PBEsol at r2SCAN's lattice predicts that Ag on Cd's site next to P on Te's site in zinc-blende CdTe (F-43m) (charge -1, C3v symmetry) has a bond length P-Ag (at the defect, 64-site cell, one k-point) of 2.481 Å.